First-principles data

[r2SCAN ΔSCF on r2SCAN+rVV10 geometries] bare NiAl(110), surface Ni atom (bonded to 6 Al and 4 Ni, and to C of the adsorbate; level with the adsorbate-free surface's top heavy atom) beside reacted Cr(CO)6 (split into C5CrO5 (on Al and Ni) and CO (on Ni)), coverage 1.08 per nm² (remark: its lab check passed, but had no case like this; other products may be lower): binding energy of the Ni 2p3/2 photoemission line (zero at the Fermi level, calibrated using one measured line) = 853.82 eV, binding energy offset of the nickel 2p3/2 photoemission peak from the substrate's own peak = 0.95 eV, Ni 2p3/2 XPS shift due to initial-state effects, measured from the substrate's own peak = 0.96 eV, final-state contribution to the Ni 2p3/2 core-level shift relative to the substrate peak = -0.01 eV